DFT results

With rev-vdW-DF2, we obtain for subsurface interstitial B under the Ni-terminated δ-Ni2Si(100) surface (axes b < a < c, 1.9 B atoms/nm², most stable site 2.15 to 4.3 Å deep) (remark: this method missed its lab check on pure metals; a host atom moved far off its site; metastable, as a structure with a displaced host atom lies lower) an energy relative to the adsorbed state B* of 1.09 eV.